| crystal | symmetry | theory | bulk modulus [GPa] |
|---|---|---|---|
| PtAl4 | R-3m | SevenNet-l3i5 (machine-learned potential) | 98 |
| Au2InGaTe4 | I-42m | MACE-MPA-0 (machine-learned potential) | 43 |
| Al<sub>3</sub>Ca<sub>3</sub>Ga<sub>2</sub>Zn | No. 189 | SevenNet-0 (machine-learned potential) | 49 |
| Mg2HgZnSe4 | R3m | PET-MAD-S 1.6 (machine-learned potential) | 49 |
| ordered LiBS$_{0.5}$TeSe$_{0.5}$ | C2 | PET-MAD-S 1.6 (machine-learned potential) | 47 |
| Al<sub>2</sub>Bi<sub>3</sub>GaH<sub>3</sub>Rb<sub>3</sub> | No. 146 | DFT (PBEsol) | 24 |
| BrCa<sub>2</sub>CuO<sub>2</sub> | No. 166 | PET-OMAD-S+D3(BJ) (machine-learned potential) | 67 |
| Cs2ThCl4I2 | C2/m | DFT (PBEsol) | 10 |
| CaS<sub>3</sub>Sn<sub>2</sub> | No. 139 | vdW-DF3-opt2 | 58 |
| In<sub>2</sub>Lu<sub>3</sub>YZn<sub>2</sub> | No. 115 | r2SCAN meta-GGA | 69 |
| LuO<sub>4</sub>Sb | No. 15 | DFT (PBEsol) | 161 |
| InS<sub>2</sub>Sc | No. 166 | DFT-LDA | 61 |